DFT results

At the r²SCAN level, AuPtMg₄ in R3̄m, no. 166 shows an interband imaginary permittivity ε″ at 3 eV of 4.1 and an interband imaginary permittivity ε″ at 5 eV of 2.8.

At the r²SCAN level, Ru₅WV₄ in P4/mmm, no. 123 shows an interband imaginary permittivity ε″ at 0.5 eV of 98, an interband imaginary permittivity ε″ at 0.75 eV of 52, an interband imaginary permittivity ε″ at 1 eV of 39, an interband imaginary permittivity ε″ at 1.25 eV of 41, an interband imaginary permittivity ε″ at 1.5 eV of 40 and an interband imaginary permittivity ε″ at 2 eV of 34.

At the r²SCAN level, Mn₂WB₄ in Immm, no. 71 shows an interband imaginary permittivity ε″ at 3 eV of 15 and an interband imaginary permittivity ε″ at 5 eV of 9.9.

According to r²SCAN, ZnFe₂Ti₂ in Immm, no. 71 has an interband imaginary permittivity ε″ at 0.5 eV of 66, an interband imaginary permittivity ε″ at 0.75 eV of 44, an interband imaginary permittivity ε″ at 1 eV of 32, an interband imaginary permittivity ε″ at 1.25 eV of 28, an interband imaginary permittivity ε″ at 1.5 eV of 26 and an interband imaginary permittivity ε″ at 2 eV of 22.

According to r²SCAN, Al₇Ga₂Mo₂ in C2/m, no. 12 has an interband imaginary permittivity ε″ at 3 eV of 21 and an interband imaginary permittivity ε″ at 5 eV of 18.

According to r²SCAN, Ga₃Cu₄MgY₂ in P4̄m2, no. 115 has an interband imaginary permittivity ε″ at 0.5 eV of 94, an interband imaginary permittivity ε″ at 0.75 eV of 45, an interband imaginary permittivity ε″ at 1 eV of 25, an interband imaginary permittivity ε″ at 1.25 eV of 17, an interband imaginary permittivity ε″ at 1.5 eV of 16 and an interband imaginary permittivity ε″ at 2 eV of 6.2.

According to r²SCAN, In₂NiLa₅ in Pbam, no. 55 has an interband imaginary permittivity ε″ at 3 eV of 9.3 and an interband imaginary permittivity ε″ at 5 eV of 5.2.

At the r2SCAN+U level, VSbO₂ in C2/m, no. 12 shows an interband imaginary permittivity ε″ at 3 eV of 2.2 and an interband imaginary permittivity ε″ at 5 eV of 4.4.